Computed values

With one-shot HSE06 on r²SCAN+rVV10 orbitals and geometries, we obtain for a free-standing (110) film of 6 cation layers cut from rutile (P42/mnm) GeO2 (2×1 cell, bare, doped with 2 Al for Ge and 1 O vacancy per 36 Å² cell, dopants in the outermost cation layer) (remark: not checked against measurements) a solution energy (taking up corundum and giving off rutile GeO2) of 0.237 eV per Al.